formula & symmetry & case & functional & result \\
\hline
IrRhSe3 & R32, #155 & - & r2SCAN+rVV10 & ρ 9.37 g cm⁻³; energy relative to competing phases 32 meV per atom; cohesive energy Ec 4.72 eV per atom \\
BiCdIr & F-43m, #216 & - & r2SCAN+rVV10 & ρ 12.68 g cm⁻³; energy relative to competing phases 154 meV per atom; cohesive energy Ec 3.74 eV per atom; total density of states (TDOS) at EF 0.53 per eV per atom \\
C6Nb5Sc & P4/mmm, #123 & spin-orbit: if heavy & isotropic Eliashberg theory in r2SCAN & Tc (isotropic Migdal–Eliashberg) 14.6 K \\
Cd2STe & P-4m2, #115 & - & r2SCAN & net magnetic moment μ 0.00 μB/atom \\
Pt4TaTiZn2 & P4/mmm, #123 & - & r2SCAN & volume 15.0 Å^3/atom \\
AuZn2 & I4/mmm, #139 & - & r2SCAN & shear modulus μ 20 GPa; modulus of elasticity in tension 56 GPa \\
Cd2I4Te3 & P-3m1, #164 & - & r2SCAN+D4 & formation energy -0.44 eV per atom \\
HgMg4Te5 & P63mc, #186 & - & r2SCAN+rVV10 & net magnetic moment μ 0.00 μB/atom \\